Computed values

CrCo2Ni2 in C2/m | r²SCAN+rVV10 | density of states within about 0.4 eV of the Fermi energy 1.236 states/eV per atom | DOS spin polarization near EF -18.18 % | largest atomic spin magnetic moment 2.067 Bohr magnetons
TaVGe2Si2 in Amm2 | r²SCAN+SOC | cell volume per atom 14.5 A^3/atom